Computed values

formula	space group	system	functional	volume [Å³ per atom]
Sr5O4Se	C2/m, #12	-	DFT (PBEsol)	19.9
Mn2PtNiN	P4/mmm, #123	at 10 GPa	SevenNet-0 (machine-learned potential)	10.6
Ni5Au3In4	P3m1	-	DFT (PBEsol)	15.3
Ti5CuNi2	P4/mmm, #123	-	r2SCAN+rVV10	14.1
ordered In0.6Al0.4P	C2/m, #12	-1.2% (001) biaxial strain	DFT (PBEsol)	18.3
monoclinic fergusonite lutetium orthoniobate	-	-	DFT (PBEsol)	11.7
CrRu2ZnN	P4/mmm	-	AM05	12.0
Ge3Si6C5	R3m, #160	-	rev-vdW-DF2	13.1
Ni2CuAl4	R-3m, #166	-	EAM (force field)	16.8
Fe5Pt4Ni	P4/mmm	+1.5% uniaxial strain along [001]	EAM (force field)	12.5
D03 Cu3Al	-	-1.5% (110) biaxial strain	EAM (force field)	11.1
BaSr2Ti3O9	P4/mmm, #123	-	DFT (r2SCAN)	12.2
InBP2	P3m1, #156	+1.5% (0001) biaxial strain	PET-OMat-S (machine-learned potential)	18.5
BaSrAl4S8	C222, #21	-2% (100) biaxial strain	SG4	22.9
Sr2HgPBi	P21/m, #11	-	DFT (r2SCAN)	33.0
Ta3Al	P4/mmm, #123	-	MACE-MPA-0 (machine-learned potential)	17.4